First-principles data

NbW2 in Fd-3m was studied in SevenNet-l3i5 (machine-learned potential), where its formation energy equals -0.04 eV/atom.

Within r²SCAN+D3(BJ), RbScC2O6 in R-3 is found to have a formation energy of -2.31 eV/atom.

Rb2HfBr6 in Fm-3m was studied in r²SCAN, where its formation energy equals -2.00 eV/atom.

Mg6S5Se in C2/m was studied in BEEF-vdW, where its formation energy equals -1.47 eV/atom.

Within rMS-RPBEl, TiNi2B2 in I4/mmm is found to have a formation energy of -0.61 eV/atom.

Within r²SCAN+D4, NaSr2O6I in R-3 is found to have a formation energy of -2.06 eV/atom.

Pd2Al3Sn in Pn-3m was studied in LDA (remark: doubtful: it includes the strain energy of another functional's geometry), where its formation energy equals -0.52 eV/atom.

Sr2CoAuP in P4/mmm was studied in r²SCAN-L, where its formation energy equals -0.52 eV/atom.